DFT results

Calculations on CoSi₂ (I4/mcm) (at a pressure of 3 GPa) with DFT (LDA) yield a computed Eg of 0.00 eV. Calculations on Cl₆GeK₂Zn (R3) ((101̄0)-plane biaxial strain: +1.5%) with hybrid DFT (HSE06) yield a computed Eg of 4.87 eV. With hybrid DFT (HSE06), we obtain for Au₂InY₂ (Cmmm) a computed Eg of 0.00 eV. Calculations on MoB3 (C2/m) with r2SCAN+rVV10 yield a computed Eg of 0.00 eV. Calculations on CdPb₄Te₅ (I4/m) with N12-SX yield a computed Eg of 0.41 eV. With DFT (LDA), we obtain for AuTa₄ (I4/m) a computed Eg of 0.00 eV. Calculations on PbV₅ (Cmmm) with DFT (LDA) yield a computed Eg of 0.00 eV. Calculations on Al₃As₂P (I4̄m2) ((001)-plane biaxial strain: +2%) with M05-2X yield a computed Eg of 3.88 eV.